| crystal | case | method | remark | result |
|---|---|---|---|---|
| clean Si(001)-2×1 | band of the umbrella of GeH3 bonded to Ge (one mode per cell) at the reacting site after the step GeH4(g) → GeH3* + H* (at neighbouring atoms of two dimers in one row (bare Ge and bare Ge)), 2.4 nm² cell | rev-vdW-DF2 | not checked against measurements; the product may have lower forms | IR band intensity per simulation cell (electric field along the surface normal) 110 km/mol |
| alpha-cristobalite SiO2 (101) surface carrying 4.9 × 10¹⁴ single silanols/cm² | band of the torsion of OH bonded to Si (2 modes per cell) at the reacting site before the step Hf-O-H* + SiCl4 → Hf-O-SiCl3* + HCl (earlier: HfCl4 binds at O-H and loses Cl as HCl, then H2O replaces the grafted group's Cl with OH, releasing HCl (three times)), cell area 1.6 nm² | PBEsol | not checked against measurements; rough, from few k-points | integrated IR absorption intensity per cell, summed over both in-plane polarisations 220 km/mol |
| β-Si3N4(0001) with 6.0 NH2/nm² and 6.0 NH/nm² | band of the symmetric Hf-O stretch of O bonded to C and Hf (one mode per cell) at the reacting site after the step N-H* + Hf(OMe)4 → N-Hf(OMe)3* + MeOH, cell area 1.5 nm² | rev-vdW-DF2 | not checked against measurements; the product may have lower forms; less sure, as it couples to atoms that were held | IR band intensity per simulation cell (electric field along the surface normal) 14 km/mol |
| hydroxylated monoclinic HfO2(-111), with 2.3 terminal OH and 2.3 bridging OH per nm² | band of the bend of OH bonded to Hf (one mode per cell) at the reacting site before the step O-H* + WF6 → O-WF5* + HF, 1.3 nm² cell | r²SCAN+rVV10 | not checked against measurements | IR band intensity per simulation cell (electric field along the surface normal) 23 km/mol |
| hydroxylated monoclinic ZrO2(-111), with 4.5 bridging OH per nm² | band of the O-H stretch of OH bonded to Hf and Zr (one mode per cell) at the reacting site after the step O-H* + HfCl4 → O-HfCl3* + HCl, 1.3 nm² cell | rev-vdW-DF2 | not checked against measurements; the product may have lower forms | IR band intensity per simulation cell (electric field along the surface normal) 1.8 km/mol |
| clean Si0.5Ge0.5(001)-2×1 | band of the bend of SiH bonded to two Ge and Si (2 modes per cell) at the reacting site after the step SiH4(g) → SiH3* + H* (at the two atoms of one dimer (bare Si and bare Si)), 2.5 nm² cell | PBEsol | not checked against measurements; the product may have lower forms; rough, from few k-points | integrated IR absorption intensity per cell, summed over both in-plane polarisations 710 km/mol |
| hydroxylated α-Al2O3(0001) surface with 15.3 bridging OH groups per nm² | band of the O-H stretch of weakly hydrogen-bonded OH bonded to two Al (3 modes per cell) at the reacting site before the step O-H* + O-HfCl3* → (O)2HfCl2* + HCl (earlier: HfCl4 binds at O-H and loses Cl as HCl), cell area 1.4 nm² | rev-vdW-DF2 | not checked against measurements | IR band intensity per simulation cell (electric field along the surface normal) 240 km/mol |
| bare Ru(0001) | band of the in-plane vibration of H bonded to three Ru (2 modes per cell) at the reacting site before the step Br* + H* → HBr (earlier: HBr dissociates at a bond to H), 1.0 nm² cell | PBEsol | not checked against measurements | IR band intensity per simulation cell (electric field along the surface normal) 0.0 km/mol |
| H-passivated Ge(100)-2×1 surface made up of H–Ge–Ge–H dimers | band of the Ge-H stretch of GeH bonded to three Ge (4 modes per cell) at the reacting site after the step Ge-H* + Hf(NEtMe)4 → Ge-Hf(NEtMe)3* + HNEtMe, cell area 1.3 nm² | PBEsol | not checked against measurements; the product may have lower forms | IR band intensity per simulation cell (electric field along the surface normal) 69 km/mol |
| hydroxylated (111) facet of bixbyite-structured In2O3 with 3.4 bridged OH groups/nm² | band of the rock of CH3 bonded to Si (mixed with the antisymmetric Si-C stretch of CH3 bonded to Si; the 3rd highest in wavenumber of 3 such; 3 modes per cell) at the reacting site after the step O-H* + SiMe3(NMe2) → O-SiMe3* + HNMe2, cell area 1.8 nm² | PBEsol | not checked against measurements; the product may have lower forms | IR band intensity per simulation cell (electric field along the surface normal) 0.2 km/mol |
| clean Si0.75Ge0.25(001)-2×1 | band of the symmetric stretch of H bonded to two Si (one mode per cell) at the reacting site after the step Si2H6(g) → Si2H5* + H* (at the two atoms of one dimer (bare Si and bare Si)), 2.4 nm² cell | r²SCAN+rVV10 | not checked against measurements; this method's intensities are noisy on Si and Ge, and weak ones by twofold or more; the product may have lower forms | IR band intensity per simulation cell (electric field along the surface normal) 17 km/mol |